Crystal	Symmetry	System	Method	Remark	Result
*SiHN(CH3)2 → *SiN(CH3)2 + *H on the Si/Ti-terminated Ti5Si3(0001) facet	-	-	optB88-vdW//rev-vdW-DF2	not checked against measurements; the program warned about an electronic state	energy change of the surface reaction, each species adsorbed on its own -0.60 eV
MoSi2	I4/mmm	cleavage through a sheet of Sn on Si sites in the (001) plane, C11b structure, 2.44 Sn per nm² or 1 per 4 primitive cells of the plane, neutral cell, cut between atomic planes 1.33 Å apart, with Si outermost on both sides	DFT-r2SCAN	not checked against measurements	change in relaxed work of separation per Sn atom (bulk-to-surface segregation energy, negative if embrittling) -2.60 eV; change in relaxed work of separation ΔW_sep/W_sep,0 relative to the pure crystal -20.7 %; ideal work of separation to form two relaxed surfaces 3.91 J/m2